* S3 Sr1 Ta1 (space group Pnma): DFT (r2SCAN) shortest Ta–S distance 2.40 Å, shortest Sr–S distance 3.04 Å
* La8IrPt3Te4 (space group R-3m): r2SCAN+rVV10 number of electrons in occupied 5d states per Pt atom 8.9, centre of gravity of the occupied Pt 5d states with respect to the Fermi energy -3.64 eV, number of electrons in occupied 5s states per Te atom 1.6, centre of gravity of the occupied Te 5s states with respect to the Fermi energy -11.40 eV, number of electrons in occupied 5p states per Te atom 4.5, centre of gravity of the occupied Te 5p states with respect to the Fermi energy -3.04 eV
* Cr1 O24 Sb3 V6 (space group R3): r2SCAN+U saturation magnetization 0.066 T
* Ga2S3 (gallium sesquisulfide) (space group P21/c): DFT (r2SCAN) energy spacing of the two uppermost valence bands 0.02 eV
* Mo4 W5 (space group I4/mmm): DFT (r2SCAN) D(E_F) with spin-orbit interaction 0.41 per eV per atom
* Au2 Pd1 V1 (space group P21/m): DFT (r2SCAN) electronic DOS at the Fermi energy 0.50 per eV per atom
* Ba4 Hf5 O15 Sr1 (space group R-3m): DFT (r2SCAN) V/N 14 Å³ per atom
* V2MnPd6 (space group C2/m): DFT (r2SCAN) electronic DOS at the Fermi energy 0.90 per eV per atom
* F6 K2 Ni1 Rh1 (space group I4/mmm): r2SCAN+U density of states effective mass for electrons 2.8 m_0, conduction-band effective DOS at 300 K 1.2e+20 cm^-3, energy separation to the next conduction band of the same spin 1.73 eV, opposite-spin CB edge relative to the overall CB minimum 0.70 eV, effective mass of a hole (m*_h) 2.3 m_0, m_h* (DOS) 5.0 m_0
* Sr2LaAg2 (space group P4/mbm): DFT (r2SCAN) calculated electronic band gap 0.0 eV
* As4 La2 Rh3 Zn1 (space group P-4m2): DFT (r2SCAN) absorptive part of the interband relative permittivity at 3 eV 13, absorptive part of the interband relative permittivity at 5 eV 9.0
* Mo1 O6 Sc2 V1 (space group R3): r2SCAN+U antiferromagnetic transition temperature 95 K, mean-field estimate of the ordering temperature 133 K, paramagnetic Curie temperature θ_p -42 K, spin-wave bandwidth 43 meV, maximum magnon velocity 8.6 km s⁻¹, slowest magnon speed 6.9 km s⁻¹